Simulation summary

| compound | symmetry | system | method | remark | ¹³⁹La isotropic hyperfine coupling constant [MHz] | ¹³⁹La dipolar hyperfine term A_dip (A∥ = A_iso + 2A_dip) [MHz] |
|---|---|---|---|---|---|---|
| hexagonal La2O3 | P-3m1 | Zr on La's site next to a vacancy of O, charge +2, spin 1/2, on the O site with 4 La at a mean 2.39 Å, about C3v symmetry, nucleus: La with 7 O at 2.35 to 2.93 Å, 3.82 Å from the atom with the most spin, mean of 6 alike | PBEsol on HSE06 geometries | hardly checked against measurements for such a metal; the orbital term is left out, and may be large; the isotropic part lacks core polarization | 16.2 | 0.26 |